DFT results

## Cr4TiSe8 (space group P-3m1)
SevenNet-l3i5 (machine-learned potential) results
V/N: 20.7 Å^3/atom